{"compound": "Cu (copper)", "space_group": "Fm-3m", "system": "substitutional Al-Co pair (both on Cu sites), 2.55 Å pair in a 108-site cell, parent sites 2.53 Å apart, 4 host atoms common to both first shells", "method": "r²SCAN", "remark": "this method missed its lab check on indium's pairs in Cu and Ag; a lower filling of the d orbitals may be missing", "binding energy (positive for attraction) [eV]": 0.036}
{"compound": "Ru (ruthenium)", "space_group": "P6_3/mmc", "system": "H_i-N_i defect pair, 96-site cell, pair separation 4.72 Å, no common host neighbours, H with 6 and N with 6 Ru neighbours", "method": "RPBE on rescaled r2SCAN geometries", "remark": "not checked against measurements", "binding energy (positive for attraction) [eV]": -0.022}
{"compound": "one Pb atom on free-standing graphene with a divacancy whose 4 rim atoms are replaced by N and O in turn", "method": "RPBE on r2SCAN+rVV10 geometries", "remark": "the same calculation in r2SCAN+rVV10 missed its lab check", "E_ads at the most favorable site, referenced to the isolated atom, positive for binding [eV]": 1.24, "saddle-point energy for passing through, measured from the free-atom limit [eV]": 1.03, "energy at the most stable site relative to an adatom on the pristine sheet [eV]": -1.26, "transition-state energy for passing through the sheet, relative to an adatom on the pristine sheet [eV]": 1.00}
{"compound": "single C atom on free-standing h-BN (monolayer), four-atom vacancy of one N and its three neighbours, 6 rim–H terminations", "method": "RPBE-D3(0) on r2SCAN+rVV10 geometries", "remark": "barely checked against measurements; a lower state that displaces an atom of the sheet isn't counted", "adsorption energy E_ads at the most favourable site (referenced to the free atom, positive means bound) [eV]": 3.18, "energy relative to an adatom on the pristine sheet, at its deepest site [eV]": -2.15}